| Crystal | System | Theory | Remark | Quadrupole coupling C_Q of ⁷¹Ga [MHz] | Field-gradient asymmetry η |
|---|---|---|---|---|---|
| low-density amorphous InGaZnO4 (5.53 g/cm³) | Ga atom (bonded to 4 O; 3.83 Å from the defect) at interstitial H (charge -1; as H on metal; nearest metals In at 1.9 Å, In at 2.0 Å, Zn at 2.2 Å, Ga at 3.2 Å and Zn at 3.3 Å) | r²SCAN | such values missed their lab check; a learned potential made the glass; usually not the lowest form at this charge | -12.3 | 0.39 |